Computed values

HSE06@PBE run on SnPtS4 in C2/m, #12 finished: calculated band gap = 1.23 eV
PBE+U run on NaCrGe2O6 in C2/c finished: largest spin moment on one atom = 2.930 μB
PET-OMat-S (machine-learned potential) run on Na2O in Pn-3m, #224 finished: shear modulus (Hill average) = 16.76 GPa, Young's modulus (Hill average) = 41.41 GPa, elastic constant C11 = 35.48 GPa, elastic constant C12 = 21.33 GPa, elastic constant C44 = 29.48 GPa, Poisson's ratio (Hill average) = 0.235
RPBE run on Sc2PBr in P4/mmm, #123, at 8 gigapascals finished: volume = 17.8 Å³/atom